Compound; Space group; Case; Method; Remark; Magnetic moment [μB per atom]
BiVSe4; Pnna, no. 52; keeping the BiTaSe4 lattice; HSE06 hybrid DFT; -; 0.03
PdNi2; P-3m1, no. 164; -; LDA (VWN); -; 0.52
Co3AgAl4; P3m1, no. 156; -; v2-sregTM; -; 0.55
BaFeS2O8; P-3m1; -; DFT (PBEsol); -; 0.33
NbFeAs; P-62m; -; PBEsol+SOC; not the ground state; 0.17
tetragonal MoO2; -; -; TM; -; 0.67
Pt2Pd2Co5; C2/m, no. 12; -; DFT-LDA; -; 1.13
NiCu3O6; Cmmm, no. 65; -; r²SCAN+rVV10; -; 0.41
MnSn2; I4/mcm, no. 140; spin spiral, turn angle 120°; AM05; -; 0.00
FeTe; P63/mmc; -; HSEsol; -; 1.54
Cr8Co; I4/mmm, no. 139; +2.4% uniaxial deformation along [100], cell otherwise fixed; r2SCAN meta-GGA; doubtful; 0.38
FeTi2Si2; P4/mbm, no. 127; biaxial ε_∥ = +1.5%, (100) plane; DFT-LDA; -; 0.01
Ru2CoPt4Al; P4/mmm, no. 123; -; r2SCAN meta-GGA; not the ground state; 0.50
TiMnIrRu; P4_2/mmc, no. 131; -; optB86b-vdW; -; 0.97
TaNb3Fe8; R3m, no. 160; FM; DFT-LDA; -; 0.85
VCu8; I4/mmm, no. 139; -; DFT (PBEsol); not the ground state; 0.25
Ni8N; Fm-3m; +1% uniaxial strain along [001]; LAK; -; 0.56
Fe6TlSn; P4/mmm, no. 123; keeping the Fe6AlSn lattice; DFT (PBEsol); -; 1.49
Ti2PtAl3; P6_3/mmc, no. 194; -; SCAN; -; 0.38
Mn4GaAlN2; P-6m2, no. 187; -; DFT (PBEsol); -; 0.77
LiCrTe2; P-3m1, no. 164; spin spiral, turn angle 120°; HSE06 hybrid DFT; -; 0.00
LaFe4Al8; I4/mmm, no. 139; FM; r2SCAN meta-GGA; -; 0.58
CdCr2VO6; R3, no. 146; under uniaxial strain of +1% in the [11-20] direction; r2SCAN meta-GGA; -; 0.70
Co5Pd3; R3m, no. 160; P = 10 GPa; OFR2; -; 1.23